DFT results

At the HSE06 level, MgZn<sub>5</sub>S<sub>2</sub>Se<sub>4</sub> (space group Cm) (-1% strain applied along the [001] axis) shows a computed electronic band gap of 2.8 eV.
According to LDA, Nb<sub>2</sub>CN (space group Cmc2<sub>1</sub>) has a computed electronic band gap of 0.0 eV.
At the HSE06 level, ZnTiO<sub>3</sub> (zinc metatitanate) (space group P-1) shows a computed electronic band gap of 5.0 eV. In experiments on ZnTiO3 (R-3), the band gap is 3.06 eV.
At the optB86b-vdW level, AgInSn (space group P4<sub>2</sub>/mmc) shows a computed electronic band gap of 0.0 eV.
According to HSE06, ordered Mg<sub>0.8</sub>Zn<sub>0.2</sub>O (space group Immm) (at p = 8 GPa) has a computed electronic band gap of 5.5 eV.
According to rSCAN, Ti<sub>2</sub>Hf<sub>2</sub>CN<sub>3</sub> (space group Imm2) has a computed electronic band gap of 0.0 eV.
According to evGW@r2SCAN, SiH<sub>3</sub>Br (bromosilane) (space group Cmc2<sub>1</sub>) (at p = 2 GPa) has a computed electronic band gap of 8.0 eV.
According to r2SCAN, Ga<sub>2</sub>PN (space group P-4m2) has a computed electronic band gap of 0.0 eV.
At the HSE06 level, LiNbO3-type zinc metagermanate (space group R3c) shows a computed electronic band gap of 3.7 eV.
At the optB88-vdW level, ZrSnSSe<sub>3</sub> (space group P3m1) (at p = 1.5 GPa) shows a computed electronic band gap of 0.3 eV.
At the HSE06 level, epsilon-FeSi (space group P213) (+2% biaxial strain in the (001) plane) shows a computed electronic band gap of 1.4 eV. Experimentally, unstrained FeSi (P213) has a band gap of 0.04 eV (approximate value, correlation-induced gap).
At the HSE06 level, TiVN (space group P4/mmm) (using the TiTaN cell parameters) shows a computed electronic band gap of 0.0 eV.
At the OFR2 level, GaAlB<sub>2</sub>Sb<sub>4</sub> (space group Amm2) shows a computed electronic band gap of 0.0 eV.
At the HSE06 level, TiTaWAg (space group P4mm) shows a computed electronic band gap of 0.0 eV.
According to HSE06, RhCuTe<sub>4</sub> (space group P2/m) (+0.8% strain applied along the [100] axis) has a computed electronic band gap of 0.0 eV.
At the HSE06 level, RbNaAuBi (space group Ama2) shows a computed electronic band gap of 1.1 eV.
According to r2SCAN+rVV10, Hf<sub>3</sub>ScP<sub>4</sub> (space group P3m1) has a computed electronic band gap of 0.0 eV.
At the TPSS level, Fe<sub>3</sub>AlSi<sub>2</sub> (space group P4/mmm) shows a computed electronic band gap of 0.0 eV.
According to HSE06, CaGeP<sub>2</sub>O<sub>8</sub> (space group C2/m) (using the CaSnP<sub>2</sub>O<sub>8</sub> cell parameters) has a computed electronic band gap of 5.5 eV.
According to HSE06, NaLuP<sub>2</sub>O<sub>6</sub> (space group R3) has a computed electronic band gap of 2.7 eV.
According to PBEsol+DMFT, SrPbCu2O2Se2 (space group P3m1) has a computed electronic band gap of 0.0 eV.
According to r2SCAN0, HgMoO<sub>4</sub> (mercury(II) molybdate) (space group C2/c) (under uniaxial strain of +2.4% in the [100] direction, other dimensions fixed) has a computed electronic band gap of 4.5 eV.
At the PBEsol level, Y<sub>3</sub>Rh<sub>2</sub>Ag (space group P4/mmm) (+0.75% (001) biaxial strain) shows a computed electronic band gap of 0.0 eV.
According to HSE06, Na<sub>2</sub>SrO<sub>2</sub> (space group P-3m1) has a computed electronic band gap of 4.2 eV.